Calculated properties

With r2SCAN, we obtain for Sc5HfN5 in Cm a density of 5.69 g/cm³, an energy above competing phases of 13 meV/atom, a cohesive energy of 6.57 eV/atom and a states at Fermi level of 0.25 per eV per atom.

Calculations on Zn3V2O8 in No. 64 with r2SCAN yield a depth of the self-trapped hole's level of 0.55 eV and a hole self-trapping energy of 0.047 eV.

Calculations on La8Hf15Ir16Au in No. 115 with r2SCAN yield a bulk modulus of 136 GPa.

With derived from HSE06, and from the study of doping limits (r2SCAN+rVV10, against HSE06's band edges), we obtain for ordered ZnTe0.5S0.5 in No. 122 a span between the two doping limits of 2.67 eV.

With PBE0, we obtain for Lu8Y7FeO16(O2)8 in No. 8 a volume of 12 Å³ per atom.

Calculations on PdAg6 (0001) in No. 166 with r2SCAN yield a work function of 4.0 eV.

With r2SCAN, we obtain for a neutral V_S center in ZnAl2S4 in No. 82 (μ_S at the S-rich limit) a formation energy of 3.9 eV.

Calculations on ThZnAsN in P4/nmm (no spin) with r2SCAN yield a volume of 19 Å³ per atom.

With r2SCAN, we obtain for La2Pd5Cu5 in Cmmm a magnetic moment of 0.0 μB per atom.

Calculations on WOF4 in No. 79 with r2SCAN+rVV10 yield a depth of the self-trapped hole's level of 3.24 eV and a hole self-trapping energy of 1.141 eV.

With r2SCAN, we obtain for V5GeSi2 (100) in No. 140 a work function of 4.1 eV.

With r2SCAN, we obtain for LiTa5Ru6 (010) in No. 71 a work function of 3.9 eV.

Calculations on Zn2Ge2AsP3 (001) in No. 5 with r2SCAN yield a surface energy of 0.9 J/m².

With r2SCAN, we obtain for ScRh4Si2 in No. 62 a magnetic moment of 0.0 μB per atom.

Calculations on Sc5Ge2Te2 in No. 64 with r2SCAN+rVV10 yield a shear modulus of 47 GPa and a Young's modulus of 116 GPa.

Calculations on NaBi3O4I2 in Amm2 with HSE06 yield a volume of 22 Å³ per atom.